Computed values

Q: What does r2SCAN with spin–orbit coupling give for mobile holes (h⁺) in In2SiTe6 [C2/c] (remark: The undoped crystal's own electrons and holes change the coefficient by 10 μV/K or more up to 10¹⁹ per cm³ at 900 K, and the second set's often at heavier doping and lower temperature too. Those values, of which some even have their sign reversed, hang on the gap, and on giving electrons and holes the same relaxation time. r2SCAN usually makes a gap too narrow. HSE06 gives these bands a gap of 1.22 eV)?
A: The peak τ-scaled power factor σS²/τ at 300 K is 9.7 ×10¹⁰ W/(m K² s), the peak τ-scaled power factor σS²/τ at 600 K is 16 ×10¹⁰ W/(m K² s) and the peak τ-scaled power factor σS²/τ at 900 K is 18 ×10¹⁰ W/(m K² s).

Task: estimate the r2SCAN+rVV10 and r2SCAN result for BN [Fmm2].
Answer: average energy of the polar longitudinal-optic modes 179 meV

Q: What does DFT-r2SCAN give for In3ScS6 [R3] (at 300 K)?
A: The lattice thermal conductivity along the a axis within a single 100 nm grain is 1.7 W/(m K), the grain-interior phonon thermal conductivity parallel to b at 100 nm grain size is 1.7 W/(m K) and the c-axis κ_ph within one 100 nm crystallite is 1.9 W/(m K).

Task: estimate the DFT-r2SCAN result for Cr4AlNiS8 [F-43m] (at 600 K).
Answer: phonon thermal conductivity 6.2 W/(m K), κ_lat without phonon-isotope scattering 6.3 W/(m K), lattice thermal conductivity at a grain size of 100 nm 3.9 W/(m K), phonon thermal diffusivity D_ph 2.7 mm²/s, volumetric heat capacity at constant volume 2.31 MJ/(m³ K) and heat-capacity-weighted relative anharmonic linewidth (% of phonon frequency) 1.5